Crystal, Symmetry, Case, Theory, Result
Hf₂Ta₃VC₆, C2/m, "(100)-oriented surface, slab thickness = 9.4 Å", r²SCAN, mean NN distance 2.136 angstrom; film thickness (nucleus to nucleus) 7.864 angstrom; closest atom–atom distance 2.028 angstrom
Ca₂RhIn₃, P6₃/mmc, "(10-10)-oriented surface, slab thickness = 15.3 Å", r²SCAN, mean NN distance 2.971 angstrom; film thickness (nucleus to nucleus) 13.93 angstrom; closest atom–atom distance 2.783 angstrom
Zr₄RhGa, I422, "(100)-oriented surface, slab thickness = 9.9 Å", r²SCAN, mean NN distance 2.702 angstrom; film thickness (nucleus to nucleus) 8.170 angstrom; closest atom–atom distance 2.541 angstrom
Al₄PAs₃, P3m1, "(11-20)-oriented surface, slab thickness = 9.9 Å", HSE, mean NN distance 2.396 angstrom; film thickness (nucleus to nucleus) 8.422 angstrom; closest atom–atom distance 2.293 angstrom
Ta2WMo, P4mm, "(110) surface, 4.5 Å film", r²SCAN, mean NN distance 2.597 angstrom; film thickness (nucleus to nucleus) 2.182 angstrom; closest atom–atom distance 2.552 angstrom
HfPtNiZn, I-4m2, "(100)-oriented surface, slab thickness = 4.0 Å", r²SCAN, mean NN distance 2.601 angstrom; film thickness (nucleus to nucleus) 2.232 angstrom; closest atom–atom distance 2.583 angstrom
HfO2, Pca21, "(110) surface, 3.6 Å film", HSE, mean NN distance 1.976 angstrom; film thickness (nucleus to nucleus) 2.534 angstrom; closest atom–atom distance 1.904 angstrom
BaZnBiSb, I4/mmm, "(100) surface, 4.5 Å film", GGA-PBEsol, mean NN distance 2.964 angstrom; film thickness (nucleus to nucleus) 6.927 angstrom; closest atom–atom distance 2.680 angstrom
MoPt₃Ni₃, P6₃/m, "(0001)-oriented surface, slab thickness = 10.7 Å", r²SCAN, mean NN distance 2.524 angstrom; film thickness (nucleus to nucleus) 8.704 angstrom; closest atom–atom distance 2.462 angstrom
RhAg₈, I4/mmm, "(110)-oriented surface, slab thickness = 12.0 Å", r²SCAN, mean NN distance 2.815 angstrom; film thickness (nucleus to nucleus) 10.03 angstrom; closest atom–atom distance 2.789 angstrom
1T-niobium ditelluride, P-3m1, "two-dimensional structure, 4-layer stack", r2SCAN+D3(BJ), mean NN distance 2.796 angstrom; thickness between the outermost atoms 24.21 angstrom; mean layer spacing 6.855 angstrom
LaRhSiN, P4/nmm, "(100)-oriented surface, slab thickness = 4.0 Å", r²SCAN, mean NN distance 2.056 angstrom; film thickness (nucleus to nucleus) 2.050 angstrom; closest atom–atom distance 1.788 angstrom
VGaO₂, R-3m, "(11-20)-oriented surface, slab thickness = 5.5 Å", r²SCAN, mean NN distance 1.933 angstrom; film thickness (nucleus to nucleus) 4.254 angstrom; closest atom–atom distance 1.786 angstrom
Mn₃N, -, "(11-20)-oriented film, about 8 Å thick, with rhenium in place of the outermost manganese", GGA-PBEsol, mean NN distance 2.036 angstrom; thickness between the outermost atoms 6.753 angstrom; distance from a substituent to the closest unsubstituted atom of the slab 1.999 angstrom
AuNi₃Sn₃, Cm, "(010)-oriented surface, slab thickness = 6.0 Å", r²SCAN, mean NN distance 2.531 angstrom; film thickness (nucleus to nucleus) 4.288 angstrom; closest atom–atom distance 2.495 angstrom
Mg8Bi, I4/mmm, "(100) surface, 19.4 Å film", r²SCAN, mean NN distance 3.137 angstrom; film thickness (nucleus to nucleus) 17.71 angstrom; closest atom–atom distance 3.107 angstrom
Co₄Ni, C2/m, "(100)-oriented surface, slab thickness = 7.1 Å", GGA-PBEsol, mean NN distance 2.376 angstrom; film thickness (nucleus to nucleus) 6.151 angstrom; closest atom–atom distance 2.347 angstrom
Ca₂Y₂Au₃, R-3m, "(10-11)-oriented surface, slab thickness = 8.5 Å", r²SCAN, mean NN distance 2.941 angstrom; film thickness (nucleus to nucleus) 7.684 angstrom; closest atom–atom distance 2.888 angstrom
NbFeNiGa, I-4m2, "(100)-oriented surface, slab thickness = 5.8 Å", r²SCAN, mean NN distance 2.465 angstrom; film thickness (nucleus to nucleus) 4.112 angstrom; closest atom–atom distance 2.412 angstrom
Zr₆RuIn, R-3, "(10-10)-oriented surface, slab thickness = 7.0 Å", r²SCAN, mean NN distance 2.725 angstrom; film thickness (nucleus to nucleus) 6.293 angstrom; closest atom–atom distance 2.489 angstrom
Cd₂Zn₃S₂Se₃, Imm2, "(100)-oriented surface, slab thickness = 8.0 Å", HSE, mean NN distance 2.419 angstrom; film thickness (nucleus to nucleus) 6.812 angstrom; closest atom–atom distance 2.293 angstrom
VRh, P4/mmm, "(110) surface, 15.3 Å film", r²SCAN, mean NN distance 2.587 angstrom; film thickness (nucleus to nucleus) 13.44 angstrom; closest atom–atom distance 2.477 angstrom
Ga₃N₂P, C2, "(100)-oriented surface, slab thickness = 5.1 Å", r²SCAN, mean NN distance 1.976 angstrom; film thickness (nucleus to nucleus) 4.269 angstrom; closest atom–atom distance 1.860 angstrom
YbAu₂Si₂, -, "(100)-oriented film, about 11 Å thick, with nickel in place of the outermost gold", GGA-PBEsol, mean NN distance 2.499 angstrom; thickness between the outermost atoms 8.586 angstrom; distance from a substituent to the closest unsubstituted atom of the slab 2.307 angstrom
Mg₄IrPtSi₂, P-6m2, "(11-20)-oriented surface, slab thickness = 8.4 Å", r²SCAN, mean NN distance 2.559 angstrom; film thickness (nucleus to nucleus) 6.775 angstrom; closest atom–atom distance 2.290 angstrom
Ru₄Ni₃, -, "(100)-oriented film, approximately 8 Å thick, {221} in cubic notation, with rhodium replacing the outermost ruthenium", GGA-PBEsol, mean NN distance 2.482 angstrom; thickness between the outermost atoms 7.699 angstrom; distance from a substituent to the closest unsubstituted atom of the slab 2.446 angstrom
W₃MoC₄, P-6m2, "(11-20)-oriented surface, slab thickness = 7.2 Å", r²SCAN, mean NN distance 2.116 angstrom; film thickness (nucleus to nucleus) 5.634 angstrom; closest atom–atom distance 2.032 angstrom
Y₂CS, P6₃/mmc, "(11-20)-oriented surface, slab thickness = 9.2 Å", HSE, mean NN distance 2.454 angstrom; film thickness (nucleus to nucleus) 7.806 angstrom; closest atom–atom distance 2.297 angstrom
InAl₅As₆, C2, "(100)-oriented surface, slab thickness = 12.2 Å", r²SCAN, mean NN distance 2.453 angstrom; film thickness (nucleus to nucleus) 10.90 angstrom; closest atom–atom distance 2.420 angstrom
BaCuPS4, I-4, "(100) surface, 6.8 Å film", HSE, mean NN distance 2.234 angstrom; film thickness (nucleus to nucleus) 5.278 angstrom; closest atom–atom distance 1.998 angstrom
SbSeCl, P3m1, "two-dimensional structure, 3-layer stack", r2SCAN+D3(BJ), mean NN distance 2.803 angstrom; thickness between the outermost atoms 15.60 angstrom; mean layer spacing 6.177 angstrom
Sc₂Cu₂Bi, P4/mbm, "(101)-oriented surface, slab thickness = 8.4 Å", r²SCAN, mean NN distance 2.556 angstrom; film thickness (nucleus to nucleus) 7.362 angstrom; closest atom–atom distance 2.382 angstrom